We ran r²SCAN on CuCd2GaSe4 [Pmn21] and found that its magnetization M is 0.0 μB/atom.
When Zr2InN [P63/mmc] is calculated with LDA, the bulk modulus is 154 GPa.